orthorhombic TlCdBr<sub>3</sub> in Pnma by HSEsol => net magnetic moment 0.00 μB per atom
orthorhombic RbAuS in Cmcm by HSEsol => net magnetic moment 0.00 μB per atom
monoclinic LaBi(BO<sub>3</sub>)<sub>2</sub> in P2<sub>1</sub>/m by PBE => net magnetic moment 0.00 μB per atom
monoclinic (H<sub>2</sub>O<sub>2</sub>)(Cl<sub>2</sub>)<sub>2</sub> in P2<sub>1</sub>/c by r²SCAN+D3 => net magnetic moment 0.00 μB per atom
SrReO3 in Imma by r2SCAN => net magnetic moment 0.00 μB per atom
MnRhBe2 in Fm-3m by r2SCAN => net magnetic moment 0.83 μB per atom
tetragonal MnTiO<sub>4</sub> in I4<sub>1</sub>/a by r2SCAN => net magnetic moment 0.00 μB per atom
rhombohedral Gd<sub>2</sub>Co<sub>6</sub>Ni<sub>11</sub> in R-3m by PBE => net magnetic moment 0.01 μB per atom
Fe6GeSi in P4/mmm by r2SCAN => net magnetic moment 1.77 μB per atom
BaMgHgSb2 in P3m1 by PBE => net magnetic moment 0.00 μB per atom
orthorhombic perovskite bismuth indate in Pna2<sub>1</sub> by r²SCAN+rVV10 => net magnetic moment 0.00 μB per atom
BaHI in P4/nmm by r²SCAN+rVV10 => net magnetic moment 0.00 μB per atom
rhombohedral RbLiY<sub>2</sub>Se<sub>4</sub> in R-3m by r²SCAN+rVV10 => net magnetic moment 0.00 μB per atom
monoclinic TiTe<sub>2</sub>O<sub>6</sub> in P2<sub>1</sub>/c by r2SCAN => net magnetic moment 0.00 μB per atom
orthorhombic SrFe<sub>2</sub>O<sub>4</sub> in Cmc2<sub>1</sub> by HSE06 => net magnetic moment 0.00 μB per atom
ZnAg₄Pr in R3m by PBEsol (remark: 4f moments left out) => net magnetic moment 0.00 μB per atom